With transition-state theory on PBE0-D3(BJ), we obtain for the gas-phase reaction TiCp2HMe → TiCp2 + CH4 (remark: not checked against measurements; the products need a change of spin) a log10 of the HPL rate constant k∞ in s⁻¹ at 200 °C of 6.4, a log10 of the HPL rate constant k∞ in s⁻¹ at 300 °C of 7.5 and a log10 of the HPL rate constant k∞ in s⁻¹ at 400 °C of 8.3.
Calculations on the gas-phase reaction TaCl4(O2CH) → TaHCl4 + CO2 with transition-state theory on ωB97M(2)//PBE0-D3(BJ) (remark: not checked against measurements) yield a log10 of the HPL rate constant k∞ in s⁻¹ at 200 °C of -2.8, a log10 of the HPL rate constant k∞ in s⁻¹ at 300 °C of 0.1 and a log10 of the HPL rate constant k∞ in s⁻¹ at 400 °C of 2.1.
With transition-state theory on ωB97M(2)//PBE0-D3(BJ), we obtain for the gas-phase reaction AlMe2(nBu) → AlHMe2 + C4H8 (C4H8: 1-butene) (remark: not checked against measurements) a log10 of the HPL rate constant k∞ in s⁻¹ at 200 °C of -0.8, a log10 of the HPL rate constant k∞ in s⁻¹ at 300 °C of 1.6 and a log10 of the HPL rate constant k∞ in s⁻¹ at 400 °C of 3.4.
Calculations on the gas-phase reaction SeH(SMe) → Se + MeSH with transition-state theory on PBE0-D3(BJ) (remark: not checked against measurements; the saddle lies below the separated products; the products need a change of spin) yield a log10 of the HPL rate constant k∞ in s⁻¹ at 200 °C of -5.6, a log10 of the HPL rate constant k∞ in s⁻¹ at 300 °C of -1.9 and a log10 of the HPL rate constant k∞ in s⁻¹ at 400 °C of 0.7.
With transition-state theory on r2SCAN-D4//PBE0-D3(BJ), we obtain for the gas-phase reaction InH2(nPr) → InH + C3H8 (remark: not checked against measurements) a log10 of the HPL rate constant k∞ in s⁻¹ at 200 °C of -7.7, a log10 of the HPL rate constant k∞ in s⁻¹ at 300 °C of -4.1 and a log10 of the HPL rate constant k∞ in s⁻¹ at 400 °C of -1.5.
With transition-state theory on r2SCAN-D4//PBE0-D3(BJ), we obtain for the gas-phase reaction Si(NMe2)3(NEtMe) → SiH(NMe2)3 + MeN=CHMe (remark: not checked against measurements) a log10 of the HPL rate constant k∞ in s⁻¹ at 200 °C of -19.5, a log10 of the HPL rate constant k∞ in s⁻¹ at 300 °C of -13.9 and a log10 of the HPL rate constant k∞ in s⁻¹ at 400 °C of -9.9.
With transition-state theory on CCSD(T)//PBE0-D3(BJ), we obtain for the gas-phase reaction AlCl2(NHEt) → AlHCl2 + HN=CHMe (remark: not checked against measurements; the saddle lies below the separated products) a log10 of the HPL rate constant k∞ in s⁻¹ at 200 °C of -4.0, a log10 of the HPL rate constant k∞ in s⁻¹ at 300 °C of -1.0 and a log10 of the HPL rate constant k∞ in s⁻¹ at 400 °C of 1.1.
Calculations on the gas-phase reaction WO2(OiPr)2 → WO2(OH)(OiPr) + propene with transition-state theory on CCSD(T)//PBE0-D3(BJ) (remark: not checked against measurements) yield a log10 of the HPL rate constant k∞ in s⁻¹ at 200 °C of -10.3, a log10 of the HPL rate constant k∞ in s⁻¹ at 300 °C of -6.0 and a log10 of the HPL rate constant k∞ in s⁻¹ at 400 °C of -3.0.
With transition-state theory on r2SCAN-D4//PBE0-D3(BJ), we obtain for the gas-phase reaction WO(OiPr)4 → WO(OH)(OiPr)3 + propene (remark: not checked against measurements) a log10 of the HPL rate constant k∞ in s⁻¹ at 200 °C of -9.6, a log10 of the HPL rate constant k∞ in s⁻¹ at 300 °C of -5.6 and a log10 of the HPL rate constant k∞ in s⁻¹ at 400 °C of -2.7.
Calculations on the gas-phase reaction W(NtBu)2H(NMe2) → W(NtBu)2 + HNMe2 with transition-state theory on ωB97M-V//PBE0-D3(BJ) (remark: not checked against measurements; the saddle lies below the separated products; spin-contaminated) yield a log10 of the HPL rate constant k∞ in s⁻¹ at 200 °C of -17.6, a log10 of the HPL rate constant k∞ in s⁻¹ at 300 °C of -11.3 and a log10 of the HPL rate constant k∞ in s⁻¹ at 400 °C of -6.8.
With transition-state theory on r2SCAN-D4//PBE0-D3(BJ), we obtain for the gas-phase reaction In(tBu)Cl2 → InHCl2 + Me2C=CH2 (remark: not checked against measurements) a log10 of the HPL rate constant k∞ in s⁻¹ at 200 °C of -10.0, a log10 of the HPL rate constant k∞ in s⁻¹ at 300 °C of -6.0 and a log10 of the HPL rate constant k∞ in s⁻¹ at 400 °C of -3.2.
With transition-state theory on CCSD(T)//PBE0-D3(BJ), we obtain for the gas-phase reaction Sn(OtBu)2 → Sn(OH)(OtBu) + Me2C=CH2 (remark: not checked against measurements) a log10 of the HPL rate constant k∞ in s⁻¹ at 200 °C of -13.8, a log10 of the HPL rate constant k∞ in s⁻¹ at 300 °C of -9.0 and a log10 of the HPL rate constant k∞ in s⁻¹ at 400 °C of -5.6.
Calculations on the gas-phase reaction Ta(iBu)F4 → TaHF4 + Me2C=CH2 with transition-state theory on ωB97M(2)//PBE0-D3(BJ) (remark: not checked against measurements; the saddle lies below the separated products) yield a log10 of the HPL rate constant k∞ in s⁻¹ at 200 °C of -0.3, a log10 of the HPL rate constant k∞ in s⁻¹ at 300 °C of 2.0 and a log10 of the HPL rate constant k∞ in s⁻¹ at 400 °C of 3.6.
Calculations on the gas-phase reaction PH2(NHMe) → PH + MeNH2 with transition-state theory on ωB97M-V//PBE0-D3(BJ) (remark: not checked against measurements; the products need a change of spin) yield a log10 of the HPL rate constant k∞ in s⁻¹ at 200 °C of -12.7, a log10 of the HPL rate constant k∞ in s⁻¹ at 300 °C of -8.1 and a log10 of the HPL rate constant k∞ in s⁻¹ at 400 °C of -5.0.
With transition-state theory on PBE0-D3(BJ), we obtain for the gas-phase reaction PEt3 → PHEt2 + C2H4 (remark: not checked against measurements) a log10 of the HPL rate constant k∞ in s⁻¹ at 200 °C of -18.6, a log10 of the HPL rate constant k∞ in s⁻¹ at 300 °C of -12.9 and a log10 of the HPL rate constant k∞ in s⁻¹ at 400 °C of -8.9.
With transition-state theory on CCSD(T)//PBE0-D3(BJ), we obtain for the gas-phase reaction ZnMe(NiPr2) → ZnMe(NHiPr) + propene (remark: not checked against measurements) a log10 of the HPL rate constant k∞ in s⁻¹ at 200 °C of -15.4, a log10 of the HPL rate constant k∞ in s⁻¹ at 300 °C of -10.4 and a log10 of the HPL rate constant k∞ in s⁻¹ at 400 °C of -6.9.
Calculations on the gas-phase reaction GaH2Et → GaH3 + C2H4 with transition-state theory on PBE0-D3(BJ) (remark: not checked against measurements) yield a log10 of the HPL rate constant k∞ in s⁻¹ at 200 °C of -2.5, a log10 of the HPL rate constant k∞ in s⁻¹ at 300 °C of 0.1 and a log10 of the HPL rate constant k∞ in s⁻¹ at 400 °C of 2.0.
With transition-state theory on PBE0-D3(BJ), we obtain for the gas-phase reaction P(OEt)3 → PH(OEt)2 + MeCHO (remark: not checked against measurements) a log10 of the HPL rate constant k∞ in s⁻¹ at 200 °C of -14.8, a log10 of the HPL rate constant k∞ in s⁻¹ at 300 °C of -9.9 and a log10 of the HPL rate constant k∞ in s⁻¹ at 400 °C of -6.5.
With transition-state theory on ωB97M-V, we obtain for the gas-phase reaction MoHBr3 → MoBr2 + HBr (remark: not checked against measurements; unsure, as CCSD(T) disagrees; spin-contaminated; the products need a change of spin) a log10 of the HPL rate constant k∞ in s⁻¹ at 200 °C of -11.7, a log10 of the HPL rate constant k∞ in s⁻¹ at 300 °C of -7.1 and a log10 of the HPL rate constant k∞ in s⁻¹ at 400 °C of -3.9.
Calculations on the gas-phase reaction BiH2(NEtMe) → BiH2(NHMe) + C2H4 with transition-state theory on PBE0-D3(BJ) (remark: not checked against measurements) yield a log10 of the HPL rate constant k∞ in s⁻¹ at 200 °C of -13.1, a log10 of the HPL rate constant k∞ in s⁻¹ at 300 °C of -8.4 and a log10 of the HPL rate constant k∞ in s⁻¹ at 400 °C of -5.2.
Calculations on the gas-phase reaction TiH(NMe2)3 → Ti(NMe2)2 + HNMe2 with transition-state theory on CCSD(T)//PBE0-D3(BJ) (remark: not checked against measurements; the saddle lies below the separated products; the products need a change of spin) yield a log10 of the HPL rate constant k∞ in s⁻¹ at 200 °C of -10.8, a log10 of the HPL rate constant k∞ in s⁻¹ at 300 °C of -5.6 and a log10 of the HPL rate constant k∞ in s⁻¹ at 400 °C of -2.3.
With transition-state theory on ωB97M-V//PBE0-D3(BJ), we obtain for the gas-phase reaction SiF3(OEt) → SiHF3 + MeCHO (remark: not checked against measurements) a log10 of the HPL rate constant k∞ in s⁻¹ at 200 °C of -20.7, a log10 of the HPL rate constant k∞ in s⁻¹ at 300 °C of -14.8 and a log10 of the HPL rate constant k∞ in s⁻¹ at 400 °C of -10.6.
Calculations on the gas-phase reaction Ti(NMe2)(OMe)3 → TiH(OMe)3 + MeN=CH2 with transition-state theory on ωB97M(2)//PBE0-D3(BJ) (remark: not checked against measurements) yield a log10 of the HPL rate constant k∞ in s⁻¹ at 200 °C of -8.6, a log10 of the HPL rate constant k∞ in s⁻¹ at 300 °C of -4.8 and a log10 of the HPL rate constant k∞ in s⁻¹ at 400 °C of -2.2.
Calculations on the gas-phase reaction Hf(NMe2)3(NEtMe) → HfH(NMe2)3 + MeN=CHMe with transition-state theory on ωB97M-V//PBE0-D3(BJ) (remark: not checked against measurements; the saddle lies below the separated products) yield a log10 of the HPL rate constant k∞ in s⁻¹ at 200 °C of -4.8, a log10 of the HPL rate constant k∞ in s⁻¹ at 300 °C of -1.7 and a log10 of the HPL rate constant k∞ in s⁻¹ at 400 °C of 0.6.